Calculated properties

rMS-RPBEl predicts that CsLaS2 (space group P6_3/mmc) has an electron effective mass of 0.64 m0. HSE06 hybrid DFT gives AgAuSiTe4Zn (space group I-4) an electron effective mass of 0.08 m0. AM05 gives ordered Hg0.2Mg0.8S (space group I-4m2) an electron effective mass of 0.27 m0. r2SCAN meta-GGA gives BaSr3Mg2As2P2 (space group Cm) an electron effective mass of 0.43 m0. DFT (PBEsol) predicts that CdAl4P4Se (space group R3m) has an electron effective mass of 0.35 m0. DFT-LDA gives ordered Ga0.5Al0.5P0.5Sb0.5 (space group P-4m2) an electron effective mass of 0.08 m0. DFT (PBEsol) predicts that RbBiCl3F (space group Cm) (remark: doubtful) has an electron effective mass of 0.87 m0. r²SCAN+D3(BJ) gives FScSe (space group C2/m) (remark: doubtful) an electron effective mass of 1.00 m0. TASK predicts that GaVO4 (gallium vanadate) (space group Cmcm) (remark: doubtful) has an electron effective mass of 3.25 m0. HSE06 hybrid DFT gives AlIn2P2Sb (space group Cm) an electron effective mass of 0.10 m0. r2SCAN meta-GGA gives BrINa4O (space group I4mm) an electron effective mass of 0.32 m0. TASK predicts that MgAl2Se4 (space group P-42m) has an electron effective mass of 0.40 m0. r2SCAN meta-GGA gives In2MgSe6Zn2 (space group P1) an electron effective mass of 0.17 m0. AM05 gives AsIn3P2 (space group P-4m2) (remark: doubtful: the gap is so narrow that the bands may be inverted) an electron effective mass of 0.02 m0. r2SCAN meta-GGA gives O8PbSi2Sn (space group Cmmm) an electron effective mass of 0.25 m0. r2SCAN meta-GGA gives AlAs3BGa (space group P3m1) an electron effective mass of 0.12 m0.